Calculated properties

HSE06 predicts that a dangling bond on a Si atom bonded to three O, with F added, near the interface of SiO2 on Si(111) (4.8 Å into the amorphous SiO2 from interface 2) (remark: one site in one model; the site was built around H, so may be tight; a lower structure may be missing; not checked against measurements) has an energy gained by binding F, relative to interstitial F 4.2 Å into a-SiO2, for E_F at the Si valence-band edge of 5.00 eV, a F binding energy, E_F at the center of the Si band gap, reference interstitial F 4.2 Å into amorphous SiO2, positive when bound of 4.45 eV and a binding energy of F referenced to interstitial F (4.2 Å into the amorphous SiO2), Fermi energy at the CBM of Si, positive = bound of 3.89 eV.